First-principles data

With transition-state theory on r²SCAN+rVV10, we obtain for the reaction O-H* + Ru(EtCp)2 → O-Ru(EtCp)* + EtCpH (Ru(EtCp)2 = bis(ethylcyclopentadienyl)ruthenium) at a full inhibitor layer of butylphosphonic acid (bound by BuPO3H2 + OH* → PC4H10O3* + H2O; 3.3 per nm²), less one molecule per cell, on a-HfO2 with a surface OH coverage of 6.7 per nm² (1.19 nm² surface unit cell, gas-phase pressure of 10 Pa) (remark: not checked against measurements; an unconfirmed saddle; one patch of a glass that a learned potential made; with estimated vibrations) a Arrhenius activation energy of the reaction from the adsorbed state (250 °C) of 2.09 eV, a log10 of the prefactor of the reaction from the adsorbed state in s⁻¹ (250 °C) of 12.2, a log10 of the rate constant of the reaction from the adsorbed state in s⁻¹ (250 °C) of -7.8, a log10 of the reverse rate constant in s⁻¹ (250 °C) of 12.1 and a log10 of the reaction probability per collision (250 °C) of -13.6.
With scalar-relativistic ωB97M-V, we obtain for the In + Tl system (two neutral atoms in free space) (lowest state found, E(AB) − E(A) − E(B)) (remark: not checked against measurements) an interaction energy (0.4 Å apart) of 8655.8 eV, an interaction energy (0.45 Å apart) of 6052.5 eV, an interaction energy (0.5 Å apart) of 4382.7 eV, an interaction energy (0.6 Å apart) of 2467.0 eV, an interaction energy (0.7 Å apart) of 1430.8 eV and an interaction energy (0.8 Å apart) of 853.1 eV.
With LAK on r²SCAN geometries, we obtain for an O atom (bonded to 3 In and 1 Zn; 3.16 Å from the defect) at interstitial H (charge +1; as a hydroxyl; nearest metals Zn at 2.4 Å, In at 2.6 Å, Ga at 2.6 Å, In at 2.8 Å and In at 2.9 Å) in amorphous InGaZnO4 generated with a cooling rate of 270 K/ps (remark: such values missed their lab check; a learned potential made the glass) a quadrupole coupling C_Q of ¹⁷O of -2.18 MHz.
With B2GP-PLYP-D3(BJ)//ωB97X-D3(BJ), we obtain for the InH3⁻ + PH3⁺ ion-pair channel of gas-phase InH3(PH3) under electron impact (remark: not checked against measurements) a thermochemical threshold energy at 0 K of 9.66 eV.
With HSE06, we obtain for Al_W in WO3 (P2_1/c, No. 14) (remark: this charge state isn't settled) a distance from the Al atom to its nearest neighbour, O (charge +3) of 1.73 Å, a displacement of the Al atom from the lattice site (charge +3) of 0.80 Å, a distance from the Al atom to its nearest neighbour, O (charge +2) of 1.72 Å, a displacement of the Al atom from the lattice site (charge +2) of 0.81 Å, a distance from the Al atom to its nearest neighbour, O (charge +1) of 1.75 Å and a displacement of the Al atom from the lattice site (charge +1) of 0.68 Å.
With r²SCAN+rVV10, we obtain for a freestanding ZrO2 membrane with (110) faces and 5 cation layers, derived from the polar oIII polymorph (Pca2_1) (c as the polar axis, unpassivated) (remark: not checked against measurements) a mean bond length of O bound to 2 cations (at the face with the higher vacuum level) of 2.03 Å, a mean Bader charge of O bound to 2 cations (at the face with the higher vacuum level) of -1.28 e, a mean bond length of O bound to 3 cations (at the face with the higher vacuum level) of 2.15 Å and a mean Bader charge of O bound to 3 cations (at the face with the higher vacuum level) of -1.33 e.
With PBEsol ΔSCF on r²SCAN+rVV10 geometries, we obtain for an O atom (bonded to H and C, and to Si of the surface) of intact adsorbed BuOH on dried amorphous SiO2, with strained, exposed Si and 1.4 free OH per nm² (coverage 0.69 per nm²) (remark: not checked against measurements; one small patch, and a learned potential made the glass; the surface is metastable, as it has a lower form) a core-level O 1s binding-energy shift (relative to O bonded to H and C in gaseous BuOH) of 2.29 eV.
Calculations on an O atom (bonded to 1 In and 2 Ga; 3.91 Å from the defect) at interstitial H (charge +1; as a hydroxyl; nearest metals Ga at 2.4 Å, Zn at 2.6 Å, In at 2.6 Å, Ga at 2.7 Å and Zn at 2.9 Å) in In-Ga-Zn oxide (amorphous, 1:3:2 metal atomic ratio) with r2SCAN (remark: not checked against measurements; a learned potential made the glass; without the cell's charged background, about 0.2 eV higher per unit of positive charge; with the core hole its sign may differ) yield an initial-state O 1s binding-energy shift (relative to its element's mean in the defect-free film) of 0.32 eV and an initial-state O 1s binding-energy shift (relative to the same atom without the defect) of 0.05 eV.
Calculations on the transition state in the aqueous cleavage of the Ge-H bond of GeH(GeH3)2-H (a cluster model of germanium) by H2F3⁻ (3 further explicit waters, etchant at 1 mol/L, direct path with no adduct; at this point: Ge-F forms, Ge-H breaks and H transfer) with ωB97M-V/SMD//B3LYP-D4 yield a Ge-H Wiberg bond order (bond to the leaving group) of 0.35, an intrinsic atomic orbital charge on the central Ge of 0.44 e, an intrinsic atomic orbital charge on the leaving H of -0.24 e and a Ge-F Wiberg bond order (forming bond) of 0.34.
Calculations on Ni_Al in NiAl (Pm-3m, No. 221) with r²SCAN + dilute-defect thermodynamics (remark: not checked against measurements) yield an effective (Arrhenius) formation energy at 300 °C (stoichiometric crystal) of 0.68 eV, an effective (Arrhenius) formation energy at 300 °C (0.2 at.% excess Al) of 2.05 eV and an effective (Arrhenius) formation energy at 300 °C (0.2 at.% excess Ni) of 0.00 eV.
Calculations on Ta (Im-3m, No. 229) (constant hydrostatic P = 8 GPa, tension ∥ [111], other σij relaxed, σ and ε referenced to the state under P alone) with r2SCAN yield a stiffness of the softest long-wavelength acoustic wave (at 20% tensile strain) of 24.3 GPa.
With rev-vdW-DF2, we obtain for an adlayer of Cp on Co/Si-terminated CoSi(100) (lateral cell area: 1.56 nm²) (remark: not checked against measurements; lies above a mixture of thinner and denser layers in rev-vdW-DF2) a mean formation energy per adsorbate (3.2 per nm², against CH4(g) and H2(g)) of 5.19 eV.
With r2SCAN, we obtain for bcc W symmetric tilt Σ9 (114)/[1-10] GB with Mo solute (solute concentration at the boundary of 1 atom/0.85 nm²) (remark: only its sign was checked against measurements) a Rice-Wang change in the work of separation per solute atom (negative if embrittling) (solute left where the cleavage finds it) of -0.07 eV and a change in the work of separation per area (solute left where the cleavage finds it) of -0.01 J/m².
Calculations on one NO molecule in phosphosilicate glass with one P to eight Si (modelled as Si32P4O74) (at one cell's lowest site, centred 2.89 Å from the nearest atom of the undisturbed glass, closest contact N to O 2.70 Å) with rev-vdW-DF2 on r²SCAN+rVV10 geometries (remark: not checked against measurements; the glass is a bond-switching model; the search can miss sites where the gas takes an electron or reacts) yield a solution energy (from the free gas, negative if bound) of -0.25 eV.
With binary-encounter-Bethe (BEB) theory on Hartree-Fock orbitals with an ωB97M-V threshold, we obtain for gaseous AsHF (name: fluorohydridoarsenic) (remark: not checked against measurements) a peak total electron-impact ionization cross section of 4.83 Å² and an electron energy at the peak of the ionization cross section of 76 eV.
With r²SCAN+rVV10, we obtain for WCl5 on the 0.5 ML threefold-O (2×1) precovered Mo(110) surface (molecular adsorbate, areal density 0.89 nm⁻²) (remark: partly dissociated, with a bond stretched by over 18%; at best metastable, as a reacted form is lower in r2SCAN+rVV10) a shortest bond from adsorbate Cl to surface Mo of 2.51 Å, a shortest bond from adsorbate W to surface O of 2.00 Å and a largest change in W-Cl bond length on adsorption of 0.416 Å.
Calculations on P on O's site in beta-Ga2O3 (C2/m) (threefold (two tetrahedral Ga neighbors) O site, charge -1, P relaxed off the site, no free-carrier scattering, 1e20 defects/cm³, 300 K, relaxation-time approximation) with r²SCAN + T-matrix and Boltzmann transport (remark: this method missed its lab check on dopants that give free carriers; the defect's scattering is probably a little low) yield a phonon frequency (below which 50% of the heat is carried) of 2.0 THz and a phonon mean free path (below which 50% of the heat is carried) of 77 nm.
With r²SCAN on r²SCAN+rVV10 geometries, we obtain for a surface S atom (bonded to H and Zn, and to Hf of the adsorbate; accepting an H bond from S, donating an H bond to S; level with the adsorbate-free surface's top heavy atom) beside the adsorbed product of the step S-H* + Hf(NMe2)4 → S-Hf(NMe2)3* + HNMe2 on zinc-blende ZnS(110), with one H2S for each top Zn, a third of them split into SH and H (adsorbed at a surface density of 0.82 × 10¹⁴ per cm²) (remark: the surface is metastable, as it has a lower form; the product may have lower forms) a Bader charge of S (ground state) of -0.63 e and a Bader charge of S (with the core hole, counting its charge) of -0.43 e.
With LC-ωPBE, we obtain for a Si dangling bond (backed by two O and one Ge) near the interface of SiO2 on Ge(001) (1.1 Å into the amorphous SiO2 from interface 2, total charge 0, reaction: Si• + H2O → Si-OH + H) (remark: one path at one site in one model; the bonds that change differ from those named; the released atom ends up bonded, not free; an end point may not be fully relaxed; more than one step, with one saddle converged; not checked against measurements) an energy of the transition state relative to the neutral dangling bond alone and H2O in the gas of 0.46 eV.
Calculations on a C atom (bonded to H and N) of gaseous hydrogen cyanide (HCN) (molecule in vacuo) with HSE06 ΔSCF on r²SCAN+rVV10 geometries yield a core-level C 1s binding energy (from the vacuum level, calibrated to one measured line) of 293.54 eV and a core-level C 1s binding-energy shift (relative to C bonded to 4 H in gaseous CH4) of 2.70 eV.
Calculations on the gas-phase reaction Ta(NEt)H3 → Ta(NEt)H2 + H with a collision-limit estimate on ωB97M(2)//PBE0-D3(BJ) (remark: not checked against measurements) yield a log10 of an upper bound on the high-pressure rate constant in s⁻¹ (200 °C) of -20.5, a log10 of an upper bound on the high-pressure rate constant in s⁻¹ (300 °C) of -14.0 and a log10 of an upper bound on the high-pressure rate constant in s⁻¹ (400 °C) of -9.4.
With rev-vdW-DF2, we obtain for the reaction Ru(Me-amd)(CO)2* → Ru(CO)2* + Me-amd* on Al-terminated RuAl(100) (Me-amd: N,N'-dimethylacetamidinate) (remark: this method missed its lab check; no saddle, as the path falls straight to the products) an energy of the proposed path's top above the adsorbed reactant of 0.02 eV.
Calculations on the oxidation of the Ga–As bond in the GaAs cluster model Ga(OH)2(H2O)-AsH2 by Br2 in aqueous solution (1 M etchant, +3 explicit H2O, multi-step oxidation) with LC-ωPBE-D3(BJ)/SMD//B3LYP-D4 (remark: this method missed its lab check; the change with temperature is unreliable; rough, as its top isn't a saddle; the metal has fewer neighbors than in many solids, so may react far more easily than its film; the metal may hold too few waters; ωB97M-V's barriers on metals are below measured ones) yield a log10 of the Eyring rate per bond in s⁻¹ (80 °C, 1 mol/L of etchant) of 9.4.
Calculations on Ti-site-substituted SrTiO3 in the perovskite structure (1 Zr per 4 f.u.) (epitaxial (110) film, 0% misfit strain, single-domain P1 phase, pseudocubic frame with a ≤ b, at 0 K and constant strain) with r²SCAN+rVV10 with PBEsol's Born charges and ε∞ (remark: this method missed its lab check; for one orientation of the dopants; seems to include a switch that may be irreversible; the cell is polar, so this may be a frozen ferroelectric's response; r2SCAN+rVV10 missed a lab check of how strain shifts anatase's soft mode; omits the quantum motion that keeps real SrTiO3 non-polar) yield a polarization induced by 1 MV/cm (normal to the film, in the softer sense) of 33.77 μC/cm² and an energy density stored at 1 MV/cm (normal to the film, in the softer sense) of 7.01 J/cm³.